Calculated properties

* W(110) (clean surface), reaction HfI4 → HfI3* + I* at a full inhibitor layer of acetic acid (bound by AcOH → C2H3O2* + ½ H2; 7.4 per nm²), in-plane cell area 1.48 nm², pressure of the gas 10 Pa: transition-state theory on optB88-vdW//r²SCAN+rVV10 (remark: not checked against measurements; from a constrained structure, not a true saddle; with estimated vibrations) Arrhenius activation energy of the reaction from the adsorbed state (250 °C) 4.48 eV, log10 of the rate constant of the reaction from the adsorbed state in s⁻¹ (250 °C) -31.1, log10 of the reaction probability per collision (250 °C) -43.8
* amorphous InGaZnO4, O atom (bonded to 2 In and 1 Ga; 3.59 Å from the defect) at an O vacancy holding two H (charge 0; as two H on metals; the missing O was bonded to 2 In and 1 Zn; nearest metals In at 2.0 Å, In at 2.4 Å, Zn at 3.2 Å, Ga at 3.3 Å and Ga at 3.6 Å): LAK on r²SCAN geometries (remark: such values missed their lab check; a learned potential made the glass) quadrupole coupling C_Q of ¹⁷O 5.20 MHz
* NH2- and NH-covered beta-phase Si3N4(0001) (6.0 and 6.0 per nm², respectively), F atom (bonded to Si of the surface; accepting an H bond from N) of reacted MoF6 (split into F5H2MoN (with NH2 from the slab, with no bond to the surface) and F (on Si)), coverage = 0.67/nm2: r²SCAN ΔSCF on r²SCAN+rVV10 geometries (remark: not checked against measurements; other products may be lower) core-level F 1s binding-energy shift (relative to F bonded to Mo in gaseous MoF6) -3.41 eV, initial-state part of the F 1s shift (relative to F bonded to Mo in gaseous MoF6) -3.09 eV, final-state (screening) part of the F 1s shift (relative to F bonded to Mo in gaseous MoF6) -0.32 eV
* O-covered Mo(110) (0.50 ML, threefold sites, 2×1), O atom (in Cl3MoO; bonded to Mo) of reacted MoOCl4 (split into Cl3MoO (on Mo and O) and Cl (on Mo)), coverage = 0.89/nm2: RPBE ΔSCF on r²SCAN+rVV10 geometries (remark: its lab check passed, but had no case like this; other products may be lower) core-level O 1s binding energy (from the Fermi level, calibrated to one measured line) 530.50 eV
* one Sc atom on free-standing pristine monolayer 1T-ZrS2: rev-vdW-DF2 on r²SCAN+rVV10 geometries (remark: not checked against measurements; assumes that the spin changes freely) barrier to pass through the sheet from where it lands 2.61 eV
* MoBr3 (P6_3/mcm): r²SCAN+rVV10//rev-vdW-DF2 (remark: not checked against measurements; has imaginary modes; open d shells are described poorly without a U) harmonic enthalpy of formation at 298 K (from solid Mo and Br2 gas at 1 bar) -0.991 eV/atom
* HfCp(NMe2)3 adsorbed on hydroxylated monoclinic HfO2(-111), with 2.3 terminal OH, 2.3 bridging OH and 2.3 H2O per nm², coverage 0.76 per nm², intact: RPBE-D3//r²SCAN+rVV10 (remark: not checked against measurements) adsorption energy (negative if bound) -1.05 eV
* isolated neutral In–In atom pair, spin-polarized (unrestricted), lowest state found: scalar-relativistic PBE0 (remark: unlike r2SCAN's) net number of unpaired spins (0.5 Å apart) 2